Calculations on IrBeB (Pnma) with HSE yield a D_calc of 11.90 g/cm³ and an energy relative to competing phases of 146 meV/atom.

Calculations on MoTc2Si (Ama2) with r²SCAN yield a mean atomic volume of 14 Å³/atom.